Simulation summary

At the r²SCAN level, B substituting for Si at the TiC(111)/4H-SiC(0001) interface (0.76×10¹⁴ cm⁻²) (remark: an idealized interface; this method failed its lab check on Si and Ge) shows a dopant-induced shift of the electron Schottky barrier of -0.09 eV.
At the r²SCAN with HSE06 band edges level, the ZrNi₂Ga–β-Ga₂O₃(100) interface (remark: this method failed its lab check) shows an electron barrier height of 0.11 eV and a hole barrier height of 4.07 eV.
According to r²SCAN+rVV10, Ag(001) on NiSi(011) (MnP structure) has an interfacial cleavage energy of 2.16 J m-2, a min(W_sep, 2γ_metal) of 2.16 J m-2, a contact angle θ of 48 deg and an interface distance d_int of 1.80 angstrom.
At the r²SCAN+rVV10 with HSE06 band edges level, the Zn(0001)/Rb₂HgO₂(001) contact (remark: this method failed a lab check: a barrier's change between two metals on one substrate) shows an electron barrier height of 2.62 eV and a hole barrier height of 0.78 eV.
According to HSE06 + spin-orbit coupling, In0.0625Ga0.9375P/In0.875Al0.125P on GaAs(110) has a conduction-band offset (In₀.₈₇₅Al₀.₁₂₅P minus In₀.₀₆₂₅Ga₀.₉₃₇₅P) of -0.082 eV, a valence-band offset (In₀.₀₆₂₅Ga₀.₉₃₇₅P minus In₀.₈₇₅Al₀.₁₂₅P) of -0.025 eV, a calculated Eg(In₀.₀₆₂₅Ga₀.₉₃₇₅P) of 1.797 eV and a calculated Eg(In₀.₈₇₅Al₀.₁₂₅P) of 1.690 eV.
At the r²SCAN+rVV10 with HSE06 band edges level, I-42d ZnSnP2(100) on Immm CsO(011) shows a valence-band offset (ZnSnP₂ minus CsO) of -0.52 eV and a conduction-band offset (ZnSnP₂ minus CsO) of -2.03 eV.
According to r²SCAN+rVV10 with HSE06 band edges, Sc₂S₃(001) deposited on InAs(110) has a valence-band offset (Sc₂S₃ minus InAs) of -1.16 eV and a conduction-band offset (Sc₂S₃ minus InAs) of 0.48 eV.
At the r²SCAN+rVV10 with HSE06 band edges level, the Rh(100)/CdSnP₂(100) contact (remark: this method failed a lab check: a barrier's change between two metals on one substrate) shows an electron barrier height of 0.46 eV and a hole barrier height of 0.73 eV.